Task: estimate the DFT-PBE result for La2PdO4 (lanthanum palladium oxide) in Cmce, No. 64.
Answer: formation energy -2.5 eV/atom